cubic Y2O3 (space group Ia-3), F on O's site next to interstitial H, charge -1, spin 1/2, about C1 symmetry, nucleus: Y with 6 O at 2.25 to 2.38 Å, 3.75 Å from the atom with the most spin
functional: HSE06
remark: hardly checked against measurements for such a metal; the orbital term is left out, and may be large; the isotropic part lacks core polarization
principal ⁸⁹Y hyperfine value (smallest in size): -17.5 MHz
principal ⁸⁹Y hyperfine value (middle in size): -18.4 MHz
principal ⁸⁹Y hyperfine value (largest in size): -26.0 MHz

monoclinic hafnium oxide (space group No. 14), yttrium–yttrium defect pair (Y_Hf–Y_Hf), charge -1, spin 1/2, about C1 symmetry, nucleus: Y with 7 O at 2.17 to 2.31 Å, part of the defect, 2.26 Å from the atom with the most spin
functional: HSE06
remark: a lower, rearranged state exists; the isotropic part lacks core polarization
principal ⁸⁹Y hyperfine value (smallest in size): 3.40 MHz
principal ⁸⁹Y hyperfine value (middle in size): 4.09 MHz
principal ⁸⁹Y hyperfine value (largest in size): 4.49 MHz

zircon-type hafnium silicate, yttrium-for-hafnium substitution (Y_Hf), charge 0, spin 1/2, about C1 symmetry, nucleus: Y with 8 O at 2.21 to 2.39 Å, part of the defect, 4.8 Å from the atom with the most spin
functional: HSE06
remark: the defect's images may have set the spin's place; the isotropic part lacks core polarization
principal ⁸⁹Y hyperfine value (smallest in size): -1.15 MHz
principal ⁸⁹Y hyperfine value (middle in size): -1.16 MHz
principal ⁸⁹Y hyperfine value (largest in size): -3.38 MHz

α-quartz GeO2 (space group P3121), F on O's site next to Y on Ge's site, charge +1, spin 1/2, about C1 symmetry, nucleus: Y with 5 O at 2.00 to 2.76 Å and 1 F at 2.19 Å, part of the defect, 2.63 Å from the atom with the most spin
functional: HSE06
remark: the isotropic part lacks core polarization
principal ⁸⁹Y hyperfine value (smallest in size): 2.83 MHz
principal ⁸⁹Y hyperfine value (middle in size): 2.90 MHz
principal ⁸⁹Y hyperfine value (largest in size): 2.98 MHz